1. tungsten titanium molybdenum carbide (WTi2MoC4) in R3m, #160: DFT (PBEsol) elastic constant C33 541.2 GPa, elastic constant C44 204.3 GPa, Poisson's ratio (Hill average) 0.246, longitudinal speed of sound in a polycrystal 8.129 km/s, transverse speed of sound in a polycrystal 4.718 km/s, elastic Debye temperature 722.9 K
2. CdZn7S5Se3 in P3m1: DFT (PBEsol) hole mass (harmonic mean over directions) 0.383 m_e
3. zinc indium tin antimonide (ZnIn2SnSb4) in I-42m, #121: PET-OMat-S (machine-learned potential) volume 34.7 Å³/atom
4. SrZr2Pt2 intermetallic in I4/mmm, #139: DFT (PBEsol) lowest optical phonon at the zone centre (negative if imaginary) 97.63 cm⁻¹, resistivity from phonons at 300 K (in the basal plane) 17.48 μΩ cm, resistivity from phonons at 300 K (along c) 27.74 μΩ cm, electron-phonon coupling constant λ 0.226, electrons' mean free path at 300 K 10.62 nm